Q: What does r2SCAN give for Nb<sub>2</sub>W<sub>5</sub> (001) [C2/m] (t<sub>film</sub> = 5.2 Å)?
A: The N(E) within ~0.2 eV of E<sub>F</sub> is 0.949 states/eV per atom.

Task: estimate the PBE result for the (110) surface plane of CrSi<sub>2</sub> (chromium disilicide) [I4/mmm] (t<sub>film</sub> = 8.6 Å) (remark: doubtful).
Answer: N(E) within ~0.2 eV of E<sub>F</sub> 0.699 states/eV per atom

Task: estimate the PBEsol result for the (001) surface of rock-salt TaC [Fm-3m] (11.1 Å film).
Answer: N(E) within ~0.2 eV of E<sub>F</sub> 0.329 states/eV per atom

Q: What does PBEsol+D3(BJ) give for Sr<sub>2</sub>CuO<sub>3</sub> (distrontium cuprate) [Immm]?
A: The N(E) within ~0.2 eV of E<sub>F</sub> is 0.117 states/eV per atom.

Task: estimate the PBE result for LiMg<sub>2</sub>Pt (110) [Fm-3m] (t<sub>film</sub> = 9.0 Å).
Answer: N(E) within ~0.2 eV of E<sub>F</sub> 0.433 states/eV per atom

Q: What does PBE give for a film, in (001) orientation, of In (indium) (t ≈ 13 Å, outermost In atoms replaced with Al) (remark: doubtful)?
A: The N(E) within ~0.2 eV of E<sub>F</sub> is 0.469 states/eV per atom.

Q: What does PBEsol give for CNTi<sub>2</sub> (10-10) [R-3m] (t<sub>film</sub> = 5.2 Å)?
A: The N(E) within ~0.2 eV of E<sub>F</sub> is 0.640 states/eV per atom.

Task: estimate the r2SCAN result for NiSi<sub>2</sub>Ti (100) [Pmn2<sub>1</sub>] (t<sub>film</sub> = 7.6 Å).
Answer: N(E) within ~0.2 eV of E<sub>F</sub> 0.413 states/eV per atom

Q: What does PBEsol give for NiPdSi (10-10) [P-62m] (t<sub>film</sub> = 16.0 Å)?
A: The N(E) within ~0.2 eV of E<sub>F</sub> is 0.304 states/eV per atom.

Task: estimate the PBEsol result for alpha-BiLi (110) (t<sub>film</sub> = 14.1 Å).
Answer: N(E) within ~0.2 eV of E<sub>F</sub> 0.433 states/eV per atom

Q: What does optB88-vdW give for CN<sub>2</sub>Nb<sub>3</sub> (010) [Immm] (t<sub>film</sub> = 4.4 Å)?
A: The N(E) within ~0.2 eV of E<sub>F</sub> is 0.591 states/eV per atom.

Task: estimate the PBE result for AlCo<sub>2</sub>Ni [I4/mmm].
Answer: N(E) within ~0.2 eV of E<sub>F</sub> 1.213 states/eV per atom, average Fermi velocity 2.232 10⁵ m/s, near-E<sub>F</sub> spin polarization -69.69 % and maximum local spin moment 1.282 μ_B

Q: What does PBE give for the (010) surface of IrPtSi2 [P21/m] (7.1 Å film)?
A: The N(E) within ~0.2 eV of E<sub>F</sub> is 0.451 states/eV per atom.

Task: estimate the PBEsol result for CoNiSi<sub>2</sub> (110) [Pmc2<sub>1</sub>] (t<sub>film</sub> = 8.2 Å).
Answer: N(E) within ~0.2 eV of E<sub>F</sub> 0.417 states/eV per atom

Q: What does PBE give for Ge<sub>2</sub>NiPd (010) [P2<sub>1</sub>/m] (t<sub>film</sub> = 7.1 Å)?
A: The N(E) within ~0.2 eV of E<sub>F</sub> is 0.461 states/eV per atom.

Q: What does r2SCAN give for Al<sub>2</sub>NbRu<sub>4</sub>Ti (10-10) [R-3m] (t<sub>film</sub> = 6.2 Å)?
A: The N(E) within ~0.2 eV of E<sub>F</sub> is 0.588 states/eV per atom.

Q: What does PBE give for the (11-20) surface of Co2Ni3Cu2 [R3m] (3.7 Å film)?
A: The N(E) within ~0.2 eV of E<sub>F</sub> is 1.307 states/eV per atom, the near-E<sub>F</sub> spin polarization is -74.90 % and the maximum local spin moment is 1.964 μ_B.

Task: estimate the PW91 result for the (111) surface plane of Fe (iron) [Fm-3m] (t<sub>film</sub> = 9.8 Å) (remark: doubtful).
Answer: N(E) within ~0.2 eV of E<sub>F</sub> 1.802 states/eV per atom

Q: What does LDA give for GeIrNiSi (110) [Pmm2] (t<sub>film</sub> = 6.8 Å)?
A: The N(E) within ~0.2 eV of E<sub>F</sub> is 0.437 states/eV per atom.

Task: estimate the PW91 result for AlCu (110) [P4/mmm] (t<sub>film</sub> = 11.8 Å).
Answer: N(E) within ~0.2 eV of E<sub>F</sub> 0.345 states/eV per atom

Task: estimate the WC result for AgTi (110) [P4/nmm] (t<sub>film</sub> = 8.0 Å).
Answer: N(E) within ~0.2 eV of E<sub>F</sub> 1.131 states/eV per atom

Task: estimate the LDA result for TiSnSe4 [P2/m].
Answer: N(E) within ~0.2 eV of E<sub>F</sub> 0.307 states/eV per atom

Q: What does PBE give for Ga<sub>4</sub>Li<sub>2</sub>PtRh (10-10) [R-3m] (t<sub>film</sub> = 6.3 Å)?
A: The N(E) within ~0.2 eV of E<sub>F</sub> is 0.457 states/eV per atom.

Task: estimate the LDA (VWN) result for Fe<sub>2</sub>ScTa (110) [Fm-3m] (t<sub>film</sub> = 8.6 Å) (remark: doubtful).
Answer: N(E) within ~0.2 eV of E<sub>F</sub> 1.111 states/eV per atom

Q: What does r2SCAN give for the (110) surface plane of LaAlGe (lanthanum aluminum germanide) [I4<sub>1</sub>md] (t<sub>film</sub> = 7.6 Å)?
A: The N(E) within ~0.2 eV of E<sub>F</sub> is 0.466 states/eV per atom.

Q: What does r2SCAN+rVV10 give for epsilon-Cu<sub>3</sub>Sn (100) [Pmmn] (t<sub>film</sub> = 8.5 Å)?
A: The N(E) within ~0.2 eV of E<sub>F</sub> is 0.300 states/eV per atom.

Task: estimate the MS2 result for the (11-20) surface of NbP [P-6m2] (6.6 Å film).
Answer: N(E) within ~0.2 eV of E<sub>F</sub> 0.622 states/eV per atom

Q: What does WC give for 2H-tantalum disulfide?
A: The N(E) within ~0.2 eV of E<sub>F</sub> is 0.746 states/eV per atom.

Q: What does LDA give for Ti2AgZn [P4/mmm]?
A: The N(E) within ~0.2 eV of E<sub>F</sub> is 1.303 states/eV per atom, the average Fermi velocity is 3.001 10⁵ m/s and the maximum local spin moment is 0.000 μ_B.

Q: What does PBEsol give for AgInLi<sub>2</sub> (110) [F-43m] (t<sub>film</sub> = 4.6 Å)?
A: The N(E) within ~0.2 eV of E<sub>F</sub> is 0.471 states/eV per atom.

Task: estimate the PBE result for the (10-10) surface of hcp Cu [P63/mmc] (10.9 Å film).
Answer: N(E) within ~0.2 eV of E<sub>F</sub> 0.342 states/eV per atom

Task: estimate the LDA result for CMoTi (11-20) [P3m1] (t<sub>film</sub> = 7.5 Å).
Answer: N(E) within ~0.2 eV of E<sub>F</sub> 0.785 states/eV per atom